| Formula | Space group | Functional | Result |
|---|---|---|---|
| orthorhombic Hg2Co2O2(SO4)2·H2O | Pbcm, No. 57 | r²SCAN+U | ΔE to next VB (same spin) 0.00 eV |
| rhombohedral K4CeAc3O8 | R-3m, No. 166 | r²SCAN+U | ΔE to next VB (same spin) 2.50 eV; absolute energy difference between the majority- and minority-spin VBMs 2.50 eV |
| monoclinic SrFe(PO4)F2 | P2_1/c, No. 14 | r²SCAN+U | ΔE to next VB (same spin) 0.00 eV |
| monoclinic Li2CoP2O7 | C2/c, No. 15 | r²SCAN+U | ΔE to next VB (same spin) 0.21 eV |
| monoclinic CsNaMnCl4 | P2_1/m, No. 11 | r²SCAN+U+rVV10 | ΔE to next VB (same spin) 0.23 eV |
| triclinic TlHg2MnCl8 | P-1, No. 2 | r²SCAN+U+rVV10 | ΔE to next VB (same spin) 0.06 eV |
| BaCuCo2F8 | P-1 | r²SCAN+U | ΔE to next VB (same spin) 0.03 eV |
| monoclinic AuTcBr6 | C2/m, No. 12 | r²SCAN+rVV10 | ΔE to next VB (same spin) 0.01 eV |
| K2WBr4Cl2 | C2/m | r²SCAN+U+rVV10 | ΔE to next VB (same spin) 0.22 eV |
| Tl2MgNp3O12 | C2/m | DFT (r2SCAN) | ΔE to next VB (same spin) 0.38 eV; absolute energy difference between the majority- and minority-spin VBMs 0.29 eV |
| tetragonal NiV2O6 | P4_2/mnm, No. 136 | r²SCAN+U | ΔE to next VB (same spin) 0.00 eV |
| monoclinic Ca4Mn4O11 | P2_1, No. 4 | r²SCAN+U | ΔE to next VB (same spin) 0.01 eV |
| cubic double perovskite Sr2MnWO6 | Fm-3m, No. 225 | r²SCAN+U | ΔE to next VB (same spin) 0.01 eV |
| trigonal CdCoPuO6 | P-31c, No. 163 | r²SCAN+U | ΔE to next VB (same spin) 0.00 eV |
| triclinic FeV(P2O7)2 | P1, No. 1 | r²SCAN+U | ΔE to next VB (same spin) 0.08 eV |
| trigonal TlCaMnBr6 | P-3, No. 147 | r²SCAN+U+rVV10 | ΔE to next VB (same spin) 0.16 eV |
| monoclinic Ni2GeF8 | C2/m, No. 12 | r²SCAN+U | ΔE to next VB (same spin) 0.01 eV |
| BaAcCrO4 | I4mm | r²SCAN+U | ΔE to next VB (same spin) 0.00 eV |
| monoclinic Cs3Ca2US6 | C2/m, No. 12 | r²SCAN+rVV10 | ΔE to next VB (same spin) 0.63 eV; absolute energy difference between the majority- and minority-spin VBMs 0.68 eV |
| triclinic C24H24Cu2N6O12 | P-1, No. 2 | r²SCAN+rVV10 | ΔE to next VB (same spin) 0.22 eV |
| triclinic CdFeCl14 | P1, No. 1 | r²SCAN+rVV10 | ΔE to next VB (same spin) 0.02 eV |
| C6H16Cu2N2O12 | P-1 | r²SCAN+rVV10 | ΔE to next VB (same spin) 0.01 eV |
| monoclinic K2LiPuBr6 | P2_1/c, No. 14 | r²SCAN+rVV10 | ΔE to next VB (same spin) 0.00 eV; absolute energy difference between the majority- and minority-spin VBMs 1.83 eV |
| monoclinic Sr3TiMo2O9 | C2, No. 5 | r²SCAN+U | ΔE to next VB (same spin) 0.00 eV |